DFT results

formula  case  method  remark  result
an extra W atom in amorphous Ta40W35Si25  relaxed from the largest voids, mean over sites  RPBE on r²SCAN geometries  the same calculation in r2SCAN missed its lab check; a learned potential made the glass; some hops end in hardly any well; other atoms move most in some hops; the glass settled further at some sites; single hops understate the barrier to diffusion  migration barrier of the lowest-energy single hop, relative to its starting site 1.19 eV; E_sol at the TS of the minimum-barrier hop (vs. bulk W) 2.58 eV
an extra Li atom in amorphous Ta36Si14N50  relaxed from the largest voids, mean over sites  r2SCAN  this method missed its lab check; a learned potential made the glass; the glass settled further at some sites; other atoms move most in some hops; single hops understate the barrier to diffusion  migration barrier of the lowest-energy single hop, relative to its starting site 1.56 eV; E_sol at the TS of the minimum-barrier hop (vs. bulk Li) 0.42 eV
interstitially incorporated Na in amorphous Ru₃₇Ta₃₇N₂₆  relaxed from the largest voids, mean over sites  r2SCAN  this method missed its lab check; a learned potential made the glass; single hops understate the barrier to diffusion  migration barrier of the lowest-energy single hop, relative to its starting site 2.30 eV; E_sol at the TS of the minimum-barrier hop (vs. bulk Na) 3.71 eV
interstitially incorporated Cu in amorphous NbN  relaxed from the largest voids, mean over sites  RPBE on r²SCAN geometries  the same calculation in r2SCAN missed its lab check; a learned potential made the glass; the glass settled further at some sites; single hops understate the barrier to diffusion  migration barrier of the lowest-energy single hop, relative to its starting site 2.08 eV; E_sol at the TS of the minimum-barrier hop (vs. bulk Cu) 2.82 eV
an extra Sn atom in amorphous Ta36Si14N50  relaxed from the largest voids, mean over sites  r2SCAN  this method missed its lab check; a learned potential made the glass; other atoms move most in some hops; the glass settled further at some sites; single hops understate the barrier to diffusion  migration barrier of the lowest-energy single hop, relative to its starting site 2.48 eV; E_sol at the TS of the minimum-barrier hop (vs. bulk Sn) 4.38 eV
interstitially incorporated Al in amorphous W₃₆Si₁₄N₅₀  relaxed from the largest voids, mean over sites  PBEsol on r²SCAN geometries  the same calculation in r2SCAN missed its lab check; a learned potential made the glass; the glass settled further at some sites; single hops understate the barrier to diffusion  migration barrier of the lowest-energy single hop, relative to its starting site 1.21 eV; E_sol at the TS of the minimum-barrier hop (vs. bulk Al) 0.06 eV
an extra Au atom in amorphous Ta4N5  relaxed from the largest voids, mean over sites  r2SCAN  this method missed its lab check; a learned potential made the glass; the glass settled further at some sites; single hops understate the barrier to diffusion  migration barrier of the lowest-energy single hop, relative to its starting site 2.38 eV; E_sol at the TS of the minimum-barrier hop (vs. bulk Au) 3.39 eV
interstitially incorporated Si in amorphous MoN  relaxed from the largest voids, mean over sites  r2SCAN  this method missed its lab check; a learned potential made the glass; some hops end in hardly any well; single hops understate the barrier to diffusion  migration barrier of the lowest-energy single hop, relative to its starting site 1.71 eV; E_sol at the TS of the minimum-barrier hop (vs. bulk Si) 1.56 eV